wurtzite AlN (P63mc), Ru on Al's site, charge -2, spin 3/2, about C3v symmetry, nucleus: Al with 4 N at 1.82 to 1.93 Å, 2.91 Å from the atom with the most spin, mean of 3 alike by DD-PBE0 on HSE06 geometries (remark: the isotropic part lacks core polarization) → ²⁷Al isotropic hyperfine coupling constant 3.02 MHz, axial part b of the aluminum-27 hyperfine interaction (A∥ = A_iso + 2b) 0.66 MHz
α-Al2O3 (R-3c), C on Al's site next to Ga on Al's site, charge +2, spin 1/2, about C1 symmetry, nucleus: Al with 6 O at 1.86 to 2.02 Å, 2.02 Å from the atom with the most spin by DD-PBE0 on HSE06 geometries (remark: the isotropic part lacks core polarization) → ²⁷Al isotropic hyperfine coupling constant -10.4 MHz, axial part b of the aluminum-27 hyperfine interaction (A∥ = A_iso + 2b) 1.00 MHz